We ran HISS on a silicon dangling bond with one germanium and two silicon neighbors close to the interface of nitrided SiO₂ on Si₀.₇₅Ge₀.₂₅(110) coherently strained to silicon (depth in Si₀.₇₅Ge₀.₂₅ = 0.7 Å, relative to interface 1) (remark: one site in one model; the same calculation in HSE06 failed its lab check on Si and SiC) and found that its transition level above valence band of Si0.75Ge0.25 (0/-1) is 1.01 eV. We ran HISS on P on Si's site with added H near the interface of HfO2/SiO2 on Si0.75Ge0.25(001) strained to Si (3.1 Å beneath interface 1 in Si₀.₇₅Ge₀.₂₅, upper (001) Si₀.₇₅Ge₀.₂₅–SiO₂ interface) (remark: one site in one model; one charge is only metastable; the passivant doesn't stay bonded at the defect; its depth differs with its charge; the same calculation in HSE06 missed its lab check) and found that its transition level above valence band of Si0.75Ge0.25 (+1/0) is -0.26 eV. We ran HISS on interstitial H near the interface of pseudomorphic Si0.75Ge0.25 on Si(001) (1.3 Å into the Si from interface 1, bonded to 2 Si at charge +1, bonded to 1 Si at charge -1) (remark: one site in one model; the same calculation in HSE06 missed its lab check) and found that its transition level above valence band of Si0.75Ge0.25 (+1/-1) is 0.77 eV.